Simulation summary

ScTi<sub>3</sub>Bi<sub>2</sub>P<sub>2</sub> [#156], P3m1-type order, 26% pairs of dissimilar atoms
functional: rMS-RPBEl
remark: doubtful: it includes the strain energy of another functional's geometry
energy relative to the P3m1 ordering with 24% unlike pairs: -0.993 meV/atom